| compound | space group | system | method | remark | specific surface energy [J/m^2] |
|---|---|---|---|---|---|
| PbTe2 | I4/mcm | (001) surface | r²SCAN+rVV10 | - | 0.40 |
| K3SbS3 | P2_13, #198 | (111) facet | r²SCAN+rVV10 | - | 0.40 |
| rubidium copper sulfide RbCu2S3 | C2/m, #12 | (111) facet | r2SCAN | may be polar | 0.13 |
| ScPdGa | Pnma | (101) surface | r2SCAN | - | 1.31 |
| Hf-Mo-In compound Hf2MoIn | Fm-3m, #225 | (110) facet | r2SCAN | - | 1.86 |
| Ta-Pt compound TaPt3 | Pmmn, #59 | (100) facet | r2SCAN | - | 2.00 |
| scandium gold germanide ScAuGe | P6_3mc, #186 | (0001) facet | LDA | - | 1.48 |
| Tm-Mn-In-Sn compound TmMn6InSn5 | P-6m2, #187 | (0001) facet | r2SCAN | - | 0.83 |
| Ni-Ga compound Ni2Ga | P6_3/mmc, #194 | (21-31) facet, nonmagnetic calculation | r2SCAN | - | 1.98 |
| manganese iron tantalum oxide Mn2FeTaO6 | R3, #146 | (0001) facet | r²SCAN+U | may be polar | 0.97 |
| RaSrNBr | R-3m, #166 | (0001) facet | r²SCAN+rVV10 | - | 0.60 |
| Gd-Rh-Hg compound Gd2Rh2Hg | P4/mbm, #127 | (100) facet | r²SCAN+rVV10 | - | 1.44 |
| Li2BaSiTe4 | I-42m, #121 | (211) facet | r2SCAN | - | 0.37 |
| Mn-Rh-Sn compound MnRh4Sn6 | I-42m, #121 | (22-1) facet | r2SCAN | - | 1.11 |
| gadolinium zinc germanide GdZnGe | P6_3/mmc, #194 | (10-13) facet | r2SCAN | - | 1.30 |
| calcium molybdenum oxide Ca3MoO6 | R-3, #148 | (21-34) facet | r2SCAN | - | 0.95 |